free-standing (110) slab of tetragonal (P42/nmc) ZrO2 with 6 cation layers, planes indexed using lattice constants 3.6, 3.6, 5.2 Å, surface oxygen replaced by NH, 1 on each face of the 26 Å² cell by r²SCAN+rVV10 (remark: not checked against measurements; it may have no barrier to the lower form; only metastable) => excess energy over the most stable geometry identified for the same slab 120 meV per cation